Simulation summary

Task: estimate the HSE06 result for AgIn5La in #123.
Answer: atomic volume 26.0 Å^3/atom

Task: estimate the MACE-MPA-0 (machine-learned potential) result for fluorite-type H2La.
Answer: G_VRH 39.43 GPa, Hill-averaged Young's modulus 100.3 GPa, C11 109.0 GPa, C12 55.81 GPa, C44 51.33 GPa and ν_VRH 0.273

Q: What does r2SCAN give for AsKSn in #186 (lattice fixed to that of KSnSb)?
A: The mean nearest-neighbour (NN) spacing is 3.038 angstrom and the average As-site bond length (3 nearest neighbors) is 2.845 angstrom.

Q: What does LAK give for Al6N2P3As in P3m1 (+2% biaxial strain in the (0001) plane)?
A: The theoretical electronic band gap is 0.33 eV.

Q: What does LDA give for C4Ru3Ti3 in #156 (remark: doubtful: it includes the strain energy of another functional's geometry)?
A: The heat of formation is 0.03 eV atom⁻¹.

Q: What does PBEsol give for AuGeMgZn2 in #107?
A: The heat of formation is -0.19 eV atom⁻¹.

Task: estimate the HSE06 result for Co2CuPt in #99.
Answer: DOS within ~0.2 eV of E_F 0.331 states/eV per atom, spin polarization near the Fermi level -31.74 % and maximum local spin moment 2.222 Bohr magnetons

Q: What does r2SCAN+rVV10 give for cubic perovskite F3NiTl (under biaxial strain of +2% in the (110) plane, other dimensions fixed)?
A: The total magnetic moment per atom is 0.00 Bohr magnetons per atom.
Experimentally, unstrained F3NiTl (6H, P63/mmc) has a saturation moment per atom of 0.084 μB (77 K).

Task: estimate the PBEsol result for CaGa2 in #191.
Answer: unit cell dimension a 4.322 angstrom, c 3.966 angstrom, density 4.648 g/cm³ and mean nearest-neighbour (NN) spacing 2.726 angstrom
Measurements on it find a = 4.323, c = 4.323 Å (AlB2 type).

Q: What does r2SCAN give for CuRu3Y2 in #166?
A: The atomic volume is 17.3 Å^3/atom.

Task: estimate the PBEsol result for MnO6SeSr in #149.
Answer: atomic volume 12.5 Å^3/atom

Task: estimate the MACE-MPA-0 (machine-learned potential) result for CSi13 in #44.
Answer: heat of formation 0.11 eV atom⁻¹